compound & symmetry & case & functional & remark & energy of formation [eV] \\
\hline
orthorhombic Pb$_5$Sn$_3$Te$_8$ & Cmmm & neutral $\mathrm{Vac_{Pb}}$ (site 1 of 3), 32-atom supercell, elemental reference states & r²SCAN & - & 1.89 \\
rhombohedral N$_8$Y$_5$Zr$_3$ & R$\bar{3}$m & neutral $\mathrm{Vac_{Y}}$ (site 1 of 3), 32-atom supercell, elemental reference states & r²SCAN & - & 4.95 \\
tetragonal Ge$_7$Sn & P$\bar{4}$m2 & neutral $\mathrm{Vac_{Sn}}$, Ge-rich case, periodic cell with 32 atoms & r2SCAN+rVV10 & doubtful: it includes the strain energy of another functional's geometry & 2.84 \\
tetragonal CaFe$_2$Si$_2$ & I4/mmm & neutral $\mathrm{Vac_{Si}}$, 25-atom supercell, elemental reference states & MACE-MPA-0 (machine-learned potential) & - & 2.99 \\
Ba5Al5P & P-6m2 & neutral Ba vacancy (9-fold site), 44-atom cell, from the pure elements & PBEsol & - & 0.87 \\
monoclinic CdGaInO$_4$ & Cm & neutral $\mathrm{Vac_{O}}$ (next to 1 Cd, 1 Ga and 2 In), 28-atom supercell, elemental reference states & vdW-DF-cx & doubtful: it includes the strain energy of another functional's geometry & 3.20 \\
monoclinic Al$_2$In$_2$N$_5$Sc & Cm & neutral $\mathrm{In_{Al}}$ (site 2 of 2), 30-atom supercell, elemental reference states & PBEsol & - & 2.94 \\
tetragonal BMg$_2$Pt$_6$ & P4/mmm & neutral $\mathrm{Vac_{Pt}}$ (14-fold site), 36-atom supercell, elemental reference states & r²SCAN & - & 0.47 \\
tetragonal As$_3$Ba$_2$Pd$_4$Zn & P$\bar{4}$m2 & neutral $\mathrm{Zn_{As}}$ (5-fold site), 30-atom supercell, elemental reference states & SevenNet-0 (machine-learned potential) & - & 0.42 \\
ZrIrRhIn & I-4m2 & neutral Rh-on-Zr antisite, 32-atom cell, from the pure elements & r²SCAN & - & 2.72 \\
triclinic B$_2$BaSe$_6$Si & P1 & neutral $\mathrm{Vac_{Se}}$ (site 1 of 6), 30-atom supercell, elemental reference states & PET-OMat-S+D3(BJ) (machine-learned potential) & - & 2.14 \\
tetragonal Ge$_2$Si$_3$ & I$\bar{4}$m2 & neutral $\mathrm{Vac_{Si}}$ (site 2 of 3), Ge-rich case, periodic cell with 30 atoms & PBEsol & - & 3.36 \\
monoclinic Ge$_6$S$_3$SeTe$_2$ & Pm & neutral $\mathrm{Vac_{Se}}$, 48-atom supercell, elemental reference states & LDA & doubtful: it includes the strain energy of another functional's geometry & 2.55 \\
Cr3WMo2C6 & P3m1 & neutral C vacancy (site 2 of 6), 48-atom cell, from the pure elements & HSE06 & doubtful: it includes the strain energy of another functional's geometry & 2.24 \\
trigonal AgAu & P$\bar{3}$m1 & neutral $\mathrm{Vac_{Ag}}$, Au-rich case, periodic cell with 36 atoms & r²SCAN & - & 0.62 \\
triclinic Ga$_2$PSb & P1 & neutral $\mathrm{Vac_{Sb}}$ (site 2 of 3), 24-atom supercell, elemental reference states & OFR2 & doubtful: it includes the strain energy of another functional's geometry & 2.57 \\
cubic F$_3$Rh & Fd$\bar{3}$m & neutral $\mathrm{Vac_{F}}$, F-rich case, periodic cell with 32 atoms & PBEsol & - & 3.98 \\
HfTiSnS6 & - & neutral Ti vacancy in a sheet, 36-atom cell, from the pure elements & HSE06 & doubtful: it includes the strain energy of another functional's geometry & 6.67 \\
orthorhombic AlPd$_5$Pt$_2$ & Pbam & neutral $\mathrm{N_{i}}$, 32-atom supercell, elemental reference states & r2SCAN+SOC & doubtful: it includes the strain energy of another functional's geometry & 1.92 \\
monoclinic AsGa$_2$N & Cm & neutral $\mathrm{Vac_{Ga}}$ (next to 2 N), 32-atom supercell, elemental reference states & PBEsol & - & 1.26 \\
tetragonal La$_2$MgSn$_9$ & P4/mmm & neutral $\mathrm{Mg_{La}}$, 24-atom supercell, elemental reference states & MS-PBEl & doubtful: it includes the strain energy of another functional's geometry & 2.42 \\
Ca3RhFeO6 & R-3c & neutral O vacancy, 44-atom cell, from the pure elements & r²SCAN & - & 3.78 \\
tetragonal CHfN$_3$Zr$_3$ & P4mm & neutral $\mathrm{Vac_{Zr}}$ (next to 4 C and 2 N), 32-atom supercell, elemental reference states & rev-vdW-DF2 & doubtful: it includes the strain energy of another functional's geometry & 5.85 \\
tetragonal Mo$_3$Si$_4$ & I4/mmm & neutral $\mathrm{Vac_{Si}}$ (10-fold site), Mo-rich case, periodic cell with 35 atoms & r2SCAN+SOC & - & 2.00 \\
hexagonal AlB$_8$Mg$_3$ & P6/mmm & neutral $\mathrm{Vac_{Al}}$, 48-atom supercell, elemental reference states & MS2 & doubtful: it includes the strain energy of another functional's geometry & 1.85 \\
HfCo4Zn8 & C2/m & neutral Zn vacancy (14-fold site), 26-atom cell, from the pure elements & PBEsol & - & 1.37 \\
monoclinic Cu$_2$Te & C2/m & neutral $\mathrm{Vac_{Cu}}$ (11-fold site), Te-rich case, periodic cell with 24 atoms & PET-MAD-S 1.6 (machine-learned potential) & doubtful: it includes the strain energy of another functional's geometry & 0.06 \\
tetragonal Al$_3$Ca$_2$MgPt$_4$ & P$\bar{4}$m2 & neutral $\mathrm{Vac_{Pt}}$ (site 3 of 3), 40-atom supercell, elemental reference states & r²SCAN & - & 2.93 \\
monoclinic AlAs$_2$In$_5$Sb$_4$ & Pm & neutral $\mathrm{In_{Sb}}$ (site 1 of 4), 24-atom supercell, elemental reference states & LDA & doubtful: it includes the strain energy of another functional's geometry & 1.37 \\
Ni2Au3CuSn6 & P-3m1 & neutral Cu-on-Sn antisite (site 2 of 3), 36-atom cell, from the pure elements & PBEsol & - & 1.38 \\
monoclinic Al$_4$As$_7$In$_3$ & Cm & neutral $\mathrm{H_{i}}$, 42-atom supercell, elemental reference states & PET-OMat-S+D3(BJ) (machine-learned potential) & - & 1.07 \\
monoclinic K$_2$Te$_5$ & C2/m & neutral $\mathrm{Cu_{i}}$, K-rich case, periodic cell with 28 atoms & HSE06 & doubtful: it includes the strain energy of another functional's geometry & 0.48 \\